Computed values

According to r2SCAN+rVV10, an AsGaIn≡As• centre near the interface of Al₂O₃ on As-terminated In₀.₅Ga₀.₅As(001) (1.4 Å into the In0.5Ga0.5As from interface 2, the lower As-terminated (001) face of In0.5Ga0.5As against Al2O3, total charge 0, reaction: As-H + H′2 → As-H′ + HH′) (remark: one path at one site in one model; an end point may not be fully relaxed; the path dips below its start; not checked against measurements) has an initial-state energy relative to the isolated neutral passivated site and gas-phase H₂ of 0.04 eV.